Compound  Space group  Theory  Volume per atom [Å^3/atom]
Mn$_2$AgAu  I4/mmm  r²SCAN  16.5